We ran r²SCAN+rVV10 on Y2Sc2ZrP3 [P21/m] and found that its formation energy is -1.2 eV/atom.